| Compound | Space group | Functional | Remark | Result |
|---|---|---|---|---|
| Fr2CuCl5 | I4mm, #107 | r²SCAN+rVV10 | - | avg. Bader charge (Fr) 0.88 e; avg. Bader charge (Cu) 1.01 e; avg. Bader charge (Cl) -0.56 e |
| ScZrN2 | R-3m, #166 | r2SCAN | - | L* value 78; CIELAB red-green coordinate a* 20; b* coordinate in CIELAB colour space 71; CIELAB chroma C* 74 |
| NaPmS2 | R-3m, #166 | r2SCAN | - | electron occupation of the 5d subshell per promethium atom 1.8; electron occupation of the 3p subshell per sulfur atom 4.9; barycentre of the filled part of the S 3p band referenced to the valence band edge E_v -1.34 eV |
| TaRuAs | Pnma | HSE06 | - | calculated band gap 0.0 eV |
| Mo6SbS8 | R-3, #148 | r2SCAN | - | rigidity modulus 32.4 GPa; Young's modulus 86.2 GPa; Poisson ratio (ν) 0.33; ρ 5.72 g/cm3; bulk modulus −V(∂P/∂V) 79.8 GPa; A^U 3.2 |
| Fr2LiDyI6 | Fm-3m, #225 | HSE06 | 4f levels left out | calculated band gap 4.1 eV |
| Sn3P4 | R-3m | r²SCAN+rVV10 | - | tin 5s density of states at the Fermi energy per eV per tin atom 0.12; tin 5p density of states at the Fermi energy per eV per tin atom 0.091; phosphorus 3p density of states at the Fermi energy per eV per phosphorus atom 0.16 |
| LaIrCuGa5 | Imm2, #44 | r2SCAN | - | magnitude of e²qQ/h at the Cu site 7.17 MHz; Cu NQR frequency ν_NQR (highest line) 4.04 MHz |
| SrPd2Al3 | Cmcm, #63 | r2SCAN | - | strontium 4d density of states at the Fermi energy per eV per strontium atom 0.53; palladium 4d density of states at the Fermi energy per eV per palladium atom 0.21; aluminum 3p density of states at the Fermi energy per eV per aluminum atom 0.42 |
| CaLa2HfP4 | P2/m, #10 | r2SCAN | - | ħω_p (intraband, unscreened) 1.53 eV; lowest principal unscreened plasma frequency 1.34 eV; lowest bulk plasmon energy 15.63 eV; total solar absorptance of an opaque surface 63 %; luminous transmittance of a 10 nm thick film 40 %; hyperbolic bandwidth 0.00 eV |
| C18H28CoN14O2S2 | P-1, #2 | r²SCAN+rVV10 | - | magnetization M 0.0 μB per atom |
| CaLaN | P3m1, #156 | r²SCAN+rVV10 | - | ε_2 at 3 eV excluding the intraband (Drude) term 1.4; ε_2 at 5 eV excluding the intraband (Drude) term 4.7 |